First-principles data

SnPtSe4, sheet / WC / electron affinity χ 4.68 eV
Ni3Zn (space group I4/mmm) / r2SCAN / cell parameter a 3.554 angstrom / unit cell dimension c 13.93 angstrom
CaPd2Ag4 (space group I4/mmm), neutral Ag-on-Pd antisite, 28-atom cell / HSE06 / average DOS within approximately ±0.4 eV of the Fermi level 0.254 states/eV per atom
Rb4K2Fe2O5 (space group Cm), neutral V_O center (site 3 of 3), 26 atoms per supercell / r2SCAN (remark: doubtful) / calculated largest spacing between adjacent energy levels near the Fermi level 0.594 eV / calculated HOMO-LUMO gap 0.570 eV
Pb3Zr2SnO9 (space group Cm) / LAK / ΔEf -2.47 eV atom⁻¹
Co3Ga2Al2 (space group R-3m), (0001) surface, d_slab = 12.8 Å / PBEsol / specific surface energy 1.57 J/m²
Sc3RuPd2 (space group P4/mmm) / r2SCAN / cell parameter a 3.251 angstrom / unit cell dimension c 9.865 angstrom / crystallographic density Dx 7.148 g/cm³ / avg. NN distance rNN 2.796 angstrom / minimum distance between any two atoms 2.765 angstrom
PtPdAgAl (space group P4mm), Ge_Al center, site fraction 1/8 / PET-OMat-S (machine-learned potential) / substitution energy 1.52 eV
La2Zn3MnGe4 (space group P-4m2), neutral H_i center, relative to the pure elements, supercell of 30 atoms / PBEsol / defect formation enthalpy ΔHf 0.04 eV
Ta5Mo4Pt (space group P4/mmm), (101) surface, d_slab = 12.6 Å / PBEsol / specific surface energy 3.27 J/m²
Nb2MoSe4Te2 (space group P3m1), Ta_Nb center (site 2 of 2), Ta doping level: 25% / HSE06 (remark: doubtful) / net spin magnetisation per cell 3.777 μB
Sr5Cu2O8 (space group I4/mmm), neutral N_i center, 45 atoms per supercell / PBEsol (remark: doubtful: the moment doesn't fit the electron count, so bands are partly filled on this k-mesh) / net spin magnetisation per cell 0.747 μB / highest spin moment of any atom 0.270 μB
LaYPS (space group R3m), neutral Y_i center, relative to the pure elements, supercell of 52 atoms / SevenNet-0 (machine-learned potential) / defect formation enthalpy ΔHf 3.49 eV
AgCrTiS4 (space group P2), neutral V_S center (next to 2 Ag, 1 Cr and 2 Ti), 28 atoms per supercell / r2SCAN / net spin magnetisation per cell 12 μB / highest spin moment of any atom 2.974 μB
LiSrP (space group P-6m2), (11-20) surface, d_slab = 6.4 Å / r²SCAN+D4+SOC / specific surface energy 1.05 J/m²
Ca4Ag2InGa (space group R-3m), (11-20) surface, d_slab = 10.4 Å / HSE06 / WF 3.20 eV